| formula | symmetry | case | functional | remark | result |
|---|---|---|---|---|---|
| monoclinic gallia | - | vacancy–carbon complex (V_O–C_O), minimum-energy configuration at every charge state | DFT (r2SCAN) | not checked against measurements | lowest principal value of the elastic dipole (positive if it expands the crystal) (charge -2, Fermi level at the valence band top) 2.5 eV; middle principal value of the elastic dipole (positive if it expands the crystal) (charge -2, Fermi level at the valence band top) 9.9 eV; highest principal value of the elastic dipole (positive if it expands the crystal) (charge -2, Fermi level at the valence band top) 14.8 eV |
| wurtzite GaN | P63mc | Li on Ga's site, in its lowest form at each charge | hybrid DFT (HSE06) | not checked against measurements | lowest principal value of the elastic dipole (positive if it expands the crystal) (charge -1, Fermi level at the valence band top) 2.2 eV; middle principal value of the elastic dipole (positive if it expands the crystal) (charge -1, Fermi level at the valence band top) 3.6 eV; highest principal value of the elastic dipole (positive if it expands the crystal) (charge -1, Fermi level at the valence band top) 3.6 eV |
| IGZO (InGaZnO₄) | P2/m | tungsten–nitrogen complex (W_In–N_O), cation-ordered supercell, global-minimum configuration found per charge state | DD-r²SCAN | the supercell may bias an open shell's anisotropy; not checked against measurements | lowest principal value of the elastic dipole (positive if it expands the crystal) (charge +1, Fermi level at the valence band top) -3.9 eV; middle principal value of the elastic dipole (positive if it expands the crystal) (charge +1, Fermi level at the valence band top) -3.5 eV; highest principal value of the elastic dipole (positive if it expands the crystal) (charge +1, Fermi level at the valence band top) 5.1 eV |
| aluminum nitride (AlN) | - | vacancy–silicon complex (V_Al–Si_Al), minimum-energy configuration at every charge state | DFT (r2SCAN) | not checked against measurements | lowest principal value of the elastic dipole (positive if it expands the crystal) (charge 0) -2.3 eV; middle principal value of the elastic dipole (positive if it expands the crystal) (charge 0) -1.7 eV; highest principal value of the elastic dipole (positive if it expands the crystal) (charge 0) 3.2 eV |
| MgO | Fm-3m | F on O's site next to F on O's site, in its lowest form at each charge | hybrid DFT (HSE06) | the pair may not be bound; not checked against measurements | lowest principal value of the elastic dipole (positive if it expands the crystal) (charge +2, Fermi level at the valence band top) 5.5 eV; middle principal value of the elastic dipole (positive if it expands the crystal) (charge +2, Fermi level at the valence band top) 6.0 eV; highest principal value of the elastic dipole (positive if it expands the crystal) (charge +2, Fermi level at the valence band top) 6.4 eV |
| diamond-cubic Ge | Fd-3m | Co on Ge's site, in its lowest form at each charge | DD-r²SCAN | - | lowest principal value of the elastic dipole (positive if it expands the crystal) (charge 0) -4.7 eV; middle principal value of the elastic dipole (positive if it expands the crystal) (charge 0) -4.7 eV; highest principal value of the elastic dipole (positive if it expands the crystal) (charge 0) 1.7 eV |
| HfZrO4 | Pc | interstitial Pd, an ordered alloy, in the lowest form on its migration path | DFT (PBEsol) | a rival form or path lies close; not checked against measurements | lowest principal value of the elastic dipole (positive if it expands the crystal) (charge 0) 10.4 eV; middle principal value of the elastic dipole (positive if it expands the crystal) (charge 0) 19.2 eV; highest principal value of the elastic dipole (positive if it expands the crystal) (charge 0) 27.8 eV |
| cubic Y2O3 | Ia-3 | Si on Y's site next to a vacancy of O, in its lowest form at each charge | DD-r²SCAN | not checked against measurements | lowest principal value of the elastic dipole (positive if it expands the crystal) (charge +3, Fermi level at the valence band top) -16.0 eV; middle principal value of the elastic dipole (positive if it expands the crystal) (charge +3, Fermi level at the valence band top) -8.3 eV; highest principal value of the elastic dipole (positive if it expands the crystal) (charge +3, Fermi level at the valence band top) -3.8 eV |
| hexagonal La2O3 | P-3m1 | F on O's site next to Si on La's site, in its lowest form at each charge | DFT (r2SCAN) | not checked against measurements | lowest principal value of the elastic dipole (positive if it expands the crystal) (charge 0) -1.0 eV; middle principal value of the elastic dipole (positive if it expands the crystal) (charge 0) 0.1 eV; highest principal value of the elastic dipole (positive if it expands the crystal) (charge 0) 5.7 eV |
| diamond cubic Si | Fd-3m | interstitial Ti, in the lowest form on its migration path | DFT (r2SCAN) | this method missed its lab check | lowest principal value of the elastic dipole (positive if it expands the crystal) (charge 0) 3.1 eV; middle principal value of the elastic dipole (positive if it expands the crystal) (charge 0) 3.4 eV; highest principal value of the elastic dipole (positive if it expands the crystal) (charge 0) 3.4 eV |
| zinc-blende SiGe | F4̄3m | silicon-site rhodium (Rh_Si), ordered alloy, lowest-energy configuration for each charge state | hybrid DFT (HSE06) | the same atoms are lower as another defect; the spin is unsure; not checked against measurements | lowest principal value of the elastic dipole (positive if it expands the crystal) (charge -1, Fermi level at the valence band top) -7.8 eV; middle principal value of the elastic dipole (positive if it expands the crystal) (charge -1, Fermi level at the valence band top) -6.3 eV; highest principal value of the elastic dipole (positive if it expands the crystal) (charge -1, Fermi level at the valence band top) 9.8 eV |
| CuAu-I ordered InGaAs₂ | P4̄m2 | arsenic-on-gallium antisite defect (As_Ga), ordered alloy, lowest-energy configuration for each charge state | DFT (r2SCAN) | not checked against measurements | lowest principal value of the elastic dipole (positive if it expands the crystal) (charge 0) 3.9 eV; middle principal value of the elastic dipole (positive if it expands the crystal) (charge 0) 5.4 eV; highest principal value of the elastic dipole (positive if it expands the crystal) (charge 0) 5.4 eV |
| monoclinic HfO2 | P21/c | interstitial Al, in the lowest form on its migration path | hybrid DFT (HSE06) | not checked against measurements | lowest principal value of the elastic dipole (positive if it expands the crystal) (charge +3, Fermi level at the valence band top) -1.8 eV; middle principal value of the elastic dipole (positive if it expands the crystal) (charge +3, Fermi level at the valence band top) 10.8 eV; highest principal value of the elastic dipole (positive if it expands the crystal) (charge +3, Fermi level at the valence band top) 20.5 eV |
| argutite (germanium oxide) | - | vacancy–silicon complex (V_Ge–Si_Ge), minimum-energy configuration at every charge state | DD-r²SCAN | the supercell may bias an open shell's anisotropy; not checked against measurements | lowest principal value of the elastic dipole (positive if it expands the crystal) (charge -2, Fermi level at the valence band top) -8.3 eV; middle principal value of the elastic dipole (positive if it expands the crystal) (charge -2, Fermi level at the valence band top) 4.1 eV; highest principal value of the elastic dipole (positive if it expands the crystal) (charge -2, Fermi level at the valence band top) 9.6 eV |
| cubic indium sesquioxide | - | indium-site ruthenium (Ru_In), minimum-energy configuration at every charge state | DFT (r2SCAN) | the supercell may bias an open shell's anisotropy; not checked against measurements | lowest principal value of the elastic dipole (positive if it expands the crystal) (charge +2, Fermi level at the valence band top) -5.4 eV; middle principal value of the elastic dipole (positive if it expands the crystal) (charge +2, Fermi level at the valence band top) -5.4 eV; highest principal value of the elastic dipole (positive if it expands the crystal) (charge +2, Fermi level at the valence band top) -1.5 eV |
| monoclinic zirconium oxide | P2₁/c | vacancy–nitrogen complex (V_O–N_O), minimum-energy configuration at every charge state | DFT (r2SCAN) | the supercell may bias an open shell's anisotropy; not checked against measurements | lowest principal value of the elastic dipole (positive if it expands the crystal) (charge 0) -0.8 eV; middle principal value of the elastic dipole (positive if it expands the crystal) (charge 0) 0.3 eV; highest principal value of the elastic dipole (positive if it expands the crystal) (charge 0) 1.8 eV |
| 4H-silicon carbide | - | gold interstitial defect (Auᵢ), at the energy minimum of the migration path | hybrid DFT (HSE06) | a rival form or path lies close; not checked against measurements | lowest principal value of the elastic dipole (positive if it expands the crystal) (charge -1, Fermi level at the valence band top) 24.9 eV; middle principal value of the elastic dipole (positive if it expands the crystal) (charge -1, Fermi level at the valence band top) 25.0 eV; highest principal value of the elastic dipole (positive if it expands the crystal) (charge -1, Fermi level at the valence band top) 41.3 eV |
| MnP-type nickel monosilicide | Pnma | nickel-site cobalt (Co_Ni) | DFT (r2SCAN) | not checked against measurements | lowest principal value of the elastic dipole (positive if it expands the crystal) -1.8 eV; middle principal value of the elastic dipole (positive if it expands the crystal) -1.8 eV; highest principal value of the elastic dipole (positive if it expands the crystal) 0.1 eV |
| cuprite dicopper oxide | - | sodium interstitial defect (Naᵢ), at the energy minimum of the migration path | hybrid DFT (HSE06) | not checked against measurements | lowest principal value of the elastic dipole (positive if it expands the crystal) (charge +1, Fermi level at the valence band top) 0.7 eV; middle principal value of the elastic dipole (positive if it expands the crystal) (charge +1, Fermi level at the valence band top) 1.6 eV; highest principal value of the elastic dipole (positive if it expands the crystal) (charge +1, Fermi level at the valence band top) 4.9 eV |
| molybdenum (Mo) | - | fluorine interstitial defect (Fᵢ), at the energy minimum of the migration path | DFT (r2SCAN) | the same calculation in PBEsol missed its lab check | lowest principal value of the elastic dipole (positive if it expands the crystal) 20.0 eV; middle principal value of the elastic dipole (positive if it expands the crystal) 20.0 eV; highest principal value of the elastic dipole (positive if it expands the crystal) 20.4 eV |
| rutile SnO2 | P42/mnm | In on Sn's site next to interstitial H, in its lowest form at each charge | HSEsol | not checked against measurements | lowest principal value of the elastic dipole (positive if it expands the crystal) (charge 0) 4.7 eV; middle principal value of the elastic dipole (positive if it expands the crystal) (charge 0) 7.9 eV; highest principal value of the elastic dipole (positive if it expands the crystal) (charge 0) 10.9 eV |
| platinum (Pt) | - | vacancy–tungsten complex (V_Pt–W_Pt), at the energy minimum of the migration path | DFT (PBEsol) | this method missed its lab check | lowest principal value of the elastic dipole (positive if it expands the crystal) -12.5 eV; middle principal value of the elastic dipole (positive if it expands the crystal) -11.6 eV; highest principal value of the elastic dipole (positive if it expands the crystal) -11.6 eV |
| α-aluminium oxide | R3̄c | aluminum-site sodium (Na_Al), minimum-energy configuration at every charge state | hybrid DFT (HSE06) | the supercell may bias an open shell's anisotropy; not checked against measurements | lowest principal value of the elastic dipole (positive if it expands the crystal) (charge 0) 12.4 eV; middle principal value of the elastic dipole (positive if it expands the crystal) (charge 0) 16.7 eV; highest principal value of the elastic dipole (positive if it expands the crystal) (charge 0) 17.4 eV |
| beta-silicon nitride | - | silicon-site vanadium, minimum-energy configuration at every charge state | hybrid DFT (HSE06) | the supercell may bias an open shell's anisotropy; not checked against measurements | lowest principal value of the elastic dipole (positive if it expands the crystal) (charge -1, Fermi level at the valence band top) 8.6 eV; middle principal value of the elastic dipole (positive if it expands the crystal) (charge -1, Fermi level at the valence band top) 15.2 eV; highest principal value of the elastic dipole (positive if it expands the crystal) (charge -1, Fermi level at the valence band top) 17.4 eV |